Calculated properties

HSE06 on r2SCAN geometries predicts that a Ga atom (neighbours O at 1.84, 1.88 and 1.88 Å; nearest metal Ga at 2.80 Å; 1.82 Å from the defect) with the most spin in its sphere at an O vacancy (charge +1; the missing O was bonded to 1 In and 2 Ga; nearest metals Ga at 1.8 Å, Ga at 2.0 Å, In at 2.1 Å, Ga at 3.6 Å and Ga at 3.6 Å) in amorphous indium-gallium oxide (1:5 In:Ga) (remark: a learned potential made the glass; this form is never the stable one in HSE06) has a N$_{s}$↑ − N$_{s}$↓ in the atom's PAW sphere of 0.096 electrons, an atomic p spin population (PAW sphere) of 0.100 electrons and a d contribution to the atomic spin moment inside the PAW sphere of 0.008 electrons.